DFT results

baddeleyite-type HfO₂, Y at the Hf position next to Nb at the Hf position, charge +1, spin 1/2, about C1 symmetry, nucleus: Hf with 7 O at 2.03 to 2.29 Å, 2.14 Å from the atom with the most spin by HSE06 hybrid DFT (remark: the isotropic part lacks core polarization) -> smallest-magnitude principal value of the ¹⁷⁷Hf hyperfine tensor -16.6 MHz, intermediate-magnitude principal value of the ¹⁷⁷Hf hyperfine tensor -17.6 MHz, hafnium-177 hyperfine interaction tensor eigenvalue farthest from zero -19.5 MHz